Calculated properties

Q: What does r2SCAN+rVV10 give for an O vacancy with added Cl near the interface of amorphous HfO₂ on monolayer MoS₂ (1.1 Å into the a-HfO₂ from interface 1) (remark: one site in one model; the defect moves or rebonds away from this site; a lower structure may be missing; not checked against measurements)?
A: The passivation reaction energy (negative if exothermic) exchanging atoms with Cl2 molecules (Fermi level at mid-gap of monolayer MoS2) is -1.10 eV and the passivation reaction energy (negative if exothermic) from HCl, releasing 1/2 H2 (Fermi level at mid-gap of monolayer MoS2) is -0.14 eV.

Task: estimate the r2SCAN meta-GGA result for an As dangling bond (backed by three Ga) with added Cl near the interface of HfO2 on GaAs(110) (1.1 Å into the GaAs from interface 2, the lower (110) face of GaAs against HfO2) (remark: one site in one model; the site was built around H, so may be tight; a lower structure may be missing; the passivant doesn't stay bonded at the defect; the defect moves or rebonds away from this site; its depth differs with its charge; not checked against measurements).
Answer: passivation reaction energy (negative if exothermic) exchanging atoms with Cl2 molecules (Fermi level at mid-gap of GaAs) -1.87 eV and passivation reaction energy (negative if exothermic) from HCl, releasing 1/2 H2 (Fermi level at mid-gap of GaAs) -0.90 eV